First-principles data

| Crystal | Symmetry | Functional | Volume [Å³/atom] |
|---|---|---|---|
| Ca3SbBr3 | Pm-3m | MACE-MPA-0 (machine-learned potential) | 33.0 |
| Nb5Ge | Cmmm | DFT (LDA) | 16.7 |